[hybrid DFT (HSE06)] double perovskite Ba2YSbO6 in Fm-3m: magnetization M = 0.00 μB/atom
[r2SCAN+rVV10] NiZr2As2 in P6_3/mmc: magnetization M = 0.00 μB/atom
[DFT (r2SCAN)] TaInBi2O7 in Imma: heat of formation = -1.99 eV atom⁻¹
[DFT (r2SCAN)] IrLaGeSi2 in I4mm: heat of formation = -0.86 eV atom⁻¹
[r2SCAN+rVV10] Al2Sn4O12 in P-1, (01-1) facet: surface energy γ = 0.77 J m-2
[r2SCAN+rVV10, from the elastic constants] In5AgSe8 in P-42m: polycrystalline longitudinal sound velocity = 3.14 km/s, transverse elastic wave velocity vt of the polycrystalline material = 1.66 km/s, θD from the elastic constants Cij = 179 K
[Kwant, on bands from HSE06's form (at 20% exact exchange) with spin-orbit coupling] CuRb5O2S in P4/mmm, plane: (1 0 0), donors: 25, acceptors: 25, bias: 0.3, share: 20, permittivity: 23.9 (remark: with a chosen permittivity of 23.9): reverse tunneling current at VR = 0.3 V = -1.9 log₁₀ of A/cm², zero-bias tunnelling resistance-area product R0A = 3.7 log₁₀ of Ω cm², tunnel diode peak current density JP = -5.8 log₁₀ of A/cm²
[r2SCAN+rVV10] Sn4As3 in R3m: magnetization M = 0.00 μB/atom
[phonons alone in r2SCAN, at 300 K] Tm4S3 in R-3m: r2SCAN electron mean free path at 300 K = 5.4 nm
[DFT (r2SCAN)] Sc6AsS3 in C2/m: mean atomic volume = 20.5 Å³ per atom
[perturbation theory (r2SCAN)] CdAg2SiTe4 in I-42m: AMSET input high-frequency relative permittivity = 9.4
[DFT (r2SCAN)] BaSrZnWO6 in F-43m: mean atomic volume = 13.0 Å³ per atom
[DFT (r2SCAN)] Cs2Te in Pnma, (100) surface: surface energy γ = 0.18 J m-2
[DFT (r2SCAN)] AlGaNiO4 in Imma: heat of formation = -2.30 eV atom⁻¹
[DFT (r2SCAN)] Y2Cu2In in P4/mbm: electrical resistivity of a square nanowire 8 nm wide at 300 K (r2SCAN, with any SOC correction) = 33.7 μΩ·cm, τ_Drude (300 K, r2SCAN, SOC-corrected where applicable) = 7.3 fs, Ziman resistivity ρe-ph at T = 77 K (r²SCAN plus SOC correction, if any) = 8.22 μΩ·cm, plasma frequency (r2SCAN, with any SOC correction) = 3.96 eV, relative increase in electron-phonon resistivity with temperature at 300 K in r²SCAN (spin-orbit correction included, if any) = 0.349 % per K, resistivity anisotropy ρ_max/ρ_min (r2SCAN, with any spin-orbit correction) = 1.89
[DFT (r2SCAN)] SnCdCs2Te4 in I-42m: mean atomic volume = 40.6 Å³ per atom